Computed values

Mn3P [Cmcm], (001) surface, 3.4 Å film by PBEsol (remark: not the ground state) => net magnetic moment 2.14 μB/atom
Co3Cu4 [I4mm], (100) surface, 3.7 Å film by PBEsol => net magnetic moment 0.75 μB/atom
Mn5Ge, (100) film, about 7 Å thick, with Cu for the outermost Mn by HSE06 => net magnetic moment 1.85 μB/atom
Co3La3Sb [P63/m], (0001) face, slab thickness = 10.6 Å by PBEsol => net magnetic moment 0.00 μB/atom
AlFe2Mo [Fm-3m], (110) face, slab thickness = 10.2 Å by PBEsol (remark: not the ground state) => net magnetic moment 0.11 μB/atom
InAlGa8Fe2 [I4/m] by vdW-DF2 => net magnetic moment 0.27 μB/atom
AlNiCo2 [I-4m2], (100) face, slab thickness = 3.6 Å by r2SCAN => net magnetic moment 0.95 μB/atom
VMnAl2 [F-43m], (110) surface, 16.6 Å film by HLE16 => net magnetic moment 1.81 μB/atom
Al6RhNi2Co2Ru [Pmm2] by BLYP => net magnetic moment 0.06 μB/atom
Co2Cu2Al [I4/mmm] by HSE06 (remark: doubtful: the run may have ended in a false, metastable or unconverged electronic or spin state) => net magnetic moment 0.62 μB/atom
CuLiNaF6 [P312], (11-20) face, slab thickness = 7.5 Å by PBEsol (remark: doubtful: this method may have relaxed the cell to another structure than the given one) => net magnetic moment 0.12 μB/atom
Pd2Co [I4/mmm], (001) face, slab thickness = 16.6 Å by SOGGA => net magnetic moment 0.90 μB/atom
PrZnSbO [P4/nmm] by HSE06 => net magnetic moment 0.50 μB/atom
MnCaF6 [C2/m], (010) face, slab thickness = 8.6 Å by HSEsol => net magnetic moment 0.38 μB/atom
Gd2ZrO5 [Cmcm], (001) surface, 5.4 Å film by r²SCAN+SOC => net magnetic moment 1.74 μB/atom
gadolinium diboride, (11-20) slab, ~8 Å thick, outermost Gd replaced by Sc by r2SCAN => net magnetic moment 1.44 μB/atom
GdNi4As2 [P42/mnm], (001) surface, 9.3 Å film by PBEsol => net magnetic moment 1.01 μB/atom
Al2CuCo2 [I4/mmm], (110) face, slab thickness = 8.0 Å by rMS-RPBEl => net magnetic moment 0.54 μB/atom
U2RbKO6 [Fm-3m] by LDA => net magnetic moment 0.20 μB/atom
silver ferrite [C2/c], (001) face, slab thickness = 7.4 Å by PBEsol => net magnetic moment 0.59 μB/atom
Cr2SbTe6 [P-31m], (11-20) face, slab thickness = 14.0 Å by PBEsol (remark: not the ground state) => net magnetic moment 0.50 μB/atom
Pd5MnMg4 [P4/mmm] by r2SCAN (remark: not the ground state) => net magnetic moment 0.46 μB/atom
AlCoRh2 [P3m1], (11-20) face, slab thickness = 5.4 Å by r2SCAN => net magnetic moment 0.86 μB/atom
Al2FeLiO6 [C2/m], (010) face, slab thickness = 16.8 Å by HISS (remark: not the ground state) => net magnetic moment 0.30 μB/atom